First-principles data

According to r²SCAN, a Zn atom (bonded to 4 O; to 5 O without the defect; 1.88 Å from the defect) at an O vacancy (charge 0; the missing O was bonded to 2 In and 2 Zn; nearest metals Zn at 1.5 Å, Zn at 1.9 Å, In at 1.9 Å, In at 2.4 Å and Ga at 3.5 Å) in amorphous phase of InGaZnO₄ (270 K/ps quench) (remark: such values missed their lab check; a learned potential made the glass) has a ⁶⁷Zn NMR quadrupolar coupling parameter C_Q of 19.1 MHz and a η (EFG) of 0.11.